Q: What does transition-state theory on RPBE//r²SCAN+rVV10 give for the reaction O-Hf(OEt)3* → O-HfH(OEt)2* + MeCH=O (β-hydride elimination; following O-H* + Hf(OEt)4 → O-Hf(OEt)3* + EtOH; the grafted Hf is bonded to one O and one OH of the surface) on SiO2(101) surface (α-cristobalite) bearing 4.9 OH/nm² as single silanols (1.63 nm² slab cell) (remark: not checked against measurements; the products lie above the transition state; the saddle may be that of another motion)?
A: The log10 of the rate constant in s⁻¹ at 100 °C is -10.6, the log10 of the rate constant in s⁻¹ at 200 °C is -5.7, the log10 of the rate constant in s⁻¹ at 300 °C is -2.5 and the log10 of the rate constant in s⁻¹ at 400 °C is -0.2.

Q: What does transition-state theory on ωB97M-V//r²SCAN+rVV10 give for the etch step (*Ge)2(*SiH)SiF + HF(g) + H2O(g) → (*Ge)2SiF2 + *SiH2 + H2O(g) (HF breaking the Si-Si dimer bond, with H2O as the proton's relay; Ge in place of two of the site's Si neighbours) on Si(100)-(2×1):H with one H on each dimer atom (lateral cell area of 1.18 nm²) (remark: r2SCAN+rVV10 missed its lab check on barriers)?
A: The lg(k/s⁻¹) at 25 °C, reactant already adsorbed is -6.9, the lg(k/s⁻¹) at 250 °C, reactant already adsorbed is 0.8 and the lg(k/s⁻¹) at 600 °C, reactant already adsorbed is 4.9.

Task: estimate the transition-state theory on r²SCAN+rVV10 result for the reaction GeH4(g) → GeH3* + H* (dissociative adsorption; GeH3 goes to the Ge atom and H to the Si atom) at the two atoms of one dimer (bare Si and bare Ge) on otherwise hydrogen-covered silicon (001)-(2×1) surface (2.36 nm² slab cell) (remark: this method missed its lab check on barriers).
Answer: common logarithm of the rate constant in s⁻¹ for the adsorbed reactant to cross the barrier at 800 °C 10.6 and common logarithm of the rate constant in s⁻¹ for the adsorbed reactant to cross the barrier at 1000 °C 10.9